{"compound": "amorphous oxide with a metal composition of In:Ga:Zn = 2:2:1", "system": "O atom (bonded to 3 In; 2.89 Å from the defect) at interstitial H (charge -1; as H on metal; nearest metals In at 1.8 Å, Ga at 1.9 Å, Zn at 3.3 Å, In at 3.4 Å and In at 3.4 Å)", "method": "DFT (r2SCAN)", "remark": "such values missed their lab check; a learned potential made the glass; usually not the lowest form at this charge; includes a lasting rearrangement of the glass", "quadrupole coupling C_Q of ¹⁷O [MHz]": 3.81, "field-gradient asymmetry η": 0.46}
{"compound": "clean α-Al2O3(0001) surface", "system": "band of the torsion of CH3 bonded to Si (2 modes per cell) at the reacting site after the step SiMe3(NMe2) → SiMe3* + NMe2*, computational cell 1.4 nm² in area", "method": "r²SCAN+rVV10", "remark": "such values missed their lab check in r2SCAN+rVV10; the product may have lower forms", "harmonic wavenumber of the band's lowest mode [cm-1]": 314, "harmonic wavenumber of the band's highest mode [cm-1]": 320}
{"compound": "elementary step CH2C* + * → CH2* + C* on Ir(111)", "method": "r²SCAN+rVV10//rev-vdW-DF2", "remark": "the same calculation in rev-vdW-DF2 missed its lab check; further bonds break past the saddle", "activation barrier from the adsorbed reactant [eV]": 1.92}
{"compound": "amorphous oxide with a metal composition of In:Ga:Zn = 2:1:2", "system": "O atom (bonded to 1 In and 2 Zn at 1.82 to 2.09 Å), defect-free, melt-quenched sample 2", "method": "r²SCAN with semicore states", "remark": "such values missed their lab check; a learned potential made the glass", "quadrupole coupling C_Q of ¹⁷O [MHz]": 5.24}
{"compound": "gaseous RuCp(CO)", "system": "name: carbonyl(cyclopentadienyl)ruthenium", "method": "PBE0-D3(BJ)//ωB97X-D3(BJ)", "remark": "not checked against measurements", "vertical ionization energy [eV]": 6.67, "adiabatic ionization energy [eV]": 6.50, "vertical electron affinity [eV]": 0.93, "adiabatic electron affinity [eV]": 1.20, "anion vertical detachment energy [eV]": 1.38}
{"compound": "bare Si(100), with buckled dimers (p(2×2))", "system": "Ta atom (bonded to 5 Cl, and to Si of the surface) of intact adsorbed TaCl5, coverage 0.85 per nm²", "method": "PBEsol ΔSCF on r²SCAN+rVV10 geometries", "remark": "not checked against measurements; partly dissociated, with a bond stretched by over 18%; at best metastable, as a reacted form is lower; less sure, as electrons probably drifted into a level that the hole pulls down; less sure for a transition metal in a compound", "core-level Ta 4f7/2 binding-energy shift (relative to Ta bonded to 5 Cl in gaseous TaCl5) [eV]": -3.08}
{"compound": "Sc-doped wurtzite AlN with Sc on 16.7% of cation sites, filling adjacent (0001) planes one after another", "system": "unstrained single-domain Al40Sc8N48 supercell", "method": "DFT (PBEsol)", "elastic constant C11 [GPa]": 331, "elastic constant C12 [GPa]": 130, "elastic constant C13 [GPa]": 119, "elastic constant C33 [GPa]": 291, "elastic constant C44 [GPa]": 87}
{"compound": "reaction TaH(Cp)* → Ta(Cp)* + H* on N-terminated ε-TaN(10-11)", "method": "RPBE//rev-vdW-DF2", "activation barrier from the adsorbed reactant [eV]": 0.56}
{"compound": "gaseous AsH2(OiPr)", "system": "name: isopropoxyarsine", "method": "binary-encounter-Bethe (BEB) theory on Hartree-Fock orbitals with an ωB97M-V threshold", "remark": "not checked against measurements", "peak total electron-impact ionization cross section [Å²]": 13.5, "electron energy at the peak of the ionization cross section [eV]": 74}
{"compound": "wurtzite AlN", "space_group": "P63mc", "system": "N on Al's site, net spin 0 μB at charge +2 and 1 μB at charge +1", "method": "r²SCAN + one-dimensional multiphonon theory with HSE06 coupling", "remark": "the carrier changes its orbital on the way; such values missed their lab check badly, and real capture can be far faster", "direct multiphonon capture cross-section at 300 K (hole capture at charge +1) [cm²]": 5.7e-18}
{"compound": "rhodium aluminide (RhAl)", "space_group": "#221", "system": "free-standing 3.13 nm thick (100) film, 21-atomic-layer slab with two Al-terminated surfaces", "method": "DFT (r2SCAN)", "remark": "this method missed its lab check on elements' work functions; magnetic here, unlike the bulk, perhaps spuriously", "work function [eV]": 4.04}
{"compound": "CHNH2(a) → CHNH(a) + H(a) on CoAl(110)-Al/Co", "method": "optB88-vdW//rev-vdW-DF2", "remark": "not checked against measurements", "reaction energy (each species adsorbed separately) [eV]": -0.99}
{"compound": "wurtzite ZnO with Mg on 33.3% of the cation sites", "system": "stress-free, one quasi-random Zn32Mg16O48 cell, single domain", "method": "DFT (r2SCAN)", "remark": "the same calculation in r2SCAN+rVV10 missed its lab check", "piezoelectric constant d33 [pm/V]": 13.9, "piezoelectric constant d31 [pm/V]": -6.4, "piezoelectric constant d15 [pm/V]": -10.6, "piezoelectric constant d33,f of a clamped film (along c) [pm/V]": 7.04}
{"compound": "GaN", "space_group": "P63mc", "system": "Ca on Ga's site at the prismatic stacking fault on (11-20), with a shift of 1/2[1-101], charge -1", "method": "PBEsol on r²SCAN geometries", "remark": "not checked against measurements", "segregation energy (on the site nearest the fault plane, negative if bound) [eV]": -0.438}
{"compound": "gas-phase dissociation Ni(CO)2(py)⁺ → Ni(CO)(py)⁺ + CO", "system": "py: pyridine", "method": "ωB97M-V//ωB97X-D3(BJ)", "remark": "not checked against measurements; far from the other functionals; the double hybrid and the other functionals disagree", "dissociation energy at 0 K [eV]": 0.80}
{"compound": "NO/hydroxylated m-ZrO2(-111), bridging OH density 4.5 nm⁻²", "system": "molecular adsorbate, areal density 0.75 nm⁻²", "method": "r²SCAN+rVV10", "deformation energy of the surface [eV]": 0.02, "deformation energy of the adsorbate [eV]": 0.00, "interaction energy of the deformed adsorbate and surface [eV]": -0.53, "nonlocal dispersion term of the adsorption energy [eV]": -0.15, "zero-point energy change on adsorption [eV]": 0.04, "highest harmonic wavenumber of the adsorbate [cm-1]": 1932}
{"compound": "Mo(CH2CHCH2)(CO)2(a) → Mo(CO)2(a) + CH2CHCH2(a) on the molybdenum (110) surface", "method": "optB88-vdW//rev-vdW-DF2", "remark": "this method puts whole depositions too far uphill", "reaction energy (each species adsorbed separately) [eV]": -0.14}
{"compound": "amorphous InGaZnO4 of low density (4.75 g/cm³)", "system": "O atom (neighbours Ga at 1.84 Å (which has 4 O), In at 2.09 Å (4 O), In at 2.14 Å (5 O); 2.75 Å from the defect) at an O vacancy (charge +2; the missing O was bonded to 2 In and 1 Ga; nearest metals In at 2.1 Å, In at 2.3 Å, Ga at 2.7 Å, Ga at 3.3 Å and Ga at 3.9 Å)", "method": "DFT (r2SCAN)", "remark": "such values missed their lab check; a learned potential made the glass", "quadrupole coupling C_Q of ¹⁷O [MHz]": 6.16, "field-gradient asymmetry η": 0.33}
{"compound": "2H-MoSe2", "space_group": "P63/mmc", "system": "Sb on Mo's site", "method": "G₀W₀@r²SCAN + r²SCAN+rVV10 relaxation energies", "remark": "a charge may not be stable; not converged with the cell's size; not checked against measurements", "transition level above valence band (-1/-2) [eV]": 1.31}
{"compound": "amorphous In-Zn-O with In:Zn = 1:3", "system": "In atom (bonded to 6 O at 2.11 to 2.29 Å), defect-free, melt-quenched sample 4", "method": "DFT (r2SCAN)", "remark": "such values missed their lab check, which had only other elements; a learned potential made the glass", "quadrupole coupling C_Q of ¹¹⁵In [MHz]": 141, "field-gradient asymmetry η": 0.72}
{"compound": "isolated neutral Sr–Lu diatomic system", "system": "lowest potential curve found, separated-atom asymptote set to zero", "method": "scalar-relativistic MP2", "remark": "not checked against measurements", "interaction energy (0.45 Å apart) [eV]": 4422.3, "interaction energy (0.6 Å apart) [eV]": 1653.6, "interaction energy (0.7 Å apart) [eV]": 928.3, "interaction energy (0.8 Å apart) [eV]": 556.5, "interaction energy (0.9 Å apart) [eV]": 345.3, "interaction energy (1 Å apart) [eV]": 218.3}
{"compound": "zinc oxide (ZnO)", "system": "pair made of a substitutional N impurity at the O site and a substitutional Cu impurity at the Zn site, net charge +2, S = 1 spin state, roughly Cs-symmetric", "method": "PBEsol on HSE06 geometries", "net spin on all the Cu atoms [electrons]": 0.42, "net spin on all the N atoms [electrons]": 0.92, "net spin on all the O atoms [electrons]": 0.51, "net spin on all the Zn atoms [electrons]": 0.15}
{"compound": "dissociation of adsorbed CF3CHO into adsorbed CF3CO and H on Rh(211)", "method": "rev-vdW-DF2", "C-H distance in the transition state (breaking bond) [Å]": 1.56, "magnitude of the transition state's imaginary frequency (rigid slab) [cm-1]": 662, "net Bader charge on the adsorbate in the transition state [e]": -0.39, "zero-point correction to the forward barrier [eV]": -0.12}
{"compound": "clean MgO(100) surface", "system": "surface Mg atom (bonded to 5 O, and to F of the adsorbate; level with the adsorbate-free surface's top heavy atom) beside reacted F2 (split into 2 × F (on Mg)), coverage 0.71 × 10¹⁴ cm⁻²", "method": "r²SCAN on r²SCAN+rVV10 geometries", "remark": "other products may be lower", "Bader charge of Mg (ground state) [e]": 1.68, "Bader charge of Mg (with the core hole, counting its charge) [e]": 2.29}